Simulation summary

H/Si(111) at 1 ML on top Si sites with 7.8 H atoms per nm² swapped for F, one impact of a neutral 50 eV Ar atom, straight down the normal, aimed 1.72 Å off the F atom sitting 1.6 Å above the top and 1.72 Å off the Si atom at the top, slab at 0 K, depth measured downward from the host's highest atom, negative above | r2SCAN molecular dynamics (remark: one trajectory, not a mean) | projectile dNN (t = 0.8 fs): 3.22 Å | projectile dNN (t = 5 fs): 2.69 Å | projectile dNN (t = 9.2 fs): 2.24 Å | projectile dNN (t = 13.4 fs): 1.94 Å | projectile dNN (t = 17.7 fs): 1.90 Å | projectile dNN (t = 22.1 fs): 1.95 Å
gaseous Zn(NHtBu), name: (tert-butylamido)zinc | G0W0@ωB97X-D3(BJ)//ωB97X-D3(BJ) (remark: not checked against measurements) | binding energy of occupied level 19 counted down from the HOMO, degenerate levels counted once: 22.2 eV | binding energy of occupied level 20 counted down from the HOMO, degenerate levels counted once: 23.6 eV | binding energy of occupied level 21 counted down from the HOMO, degenerate levels counted once: 26.8 eV
diffusive transport of niobium in the bulk of copper | PBEsol (remark: the same calculation in r2SCAN missed its lab check) | migration energy of the substitutional niobium–copper vacancy complex: 0.71 eV
bare β-Si3N4(0001), Si atom (in Cl2Si; bonded to 2 Cl, and to 3 N of the surface) of the adsorbed product of the step SiCl3* → SiCl2* + Cl* (earlier: Si2Cl6 dissociates at its bond to SiCl3; SiCl3 = trichlorosilyl), coverage 0.67 per nm² | PBEsol ΔSCF on r2SCAN+rVV10 geometries (remark: its lab check passed, but had no case like this; the surface is metastable, as it has a lower form; the product may have lower forms) | Si 2p3/2 BE (vs. E_vac of the adsorbate-free surface, one-point calibration to experiment): 108.84 eV | Si 2p3/2 CLS relative to the substrate component: 2.11 eV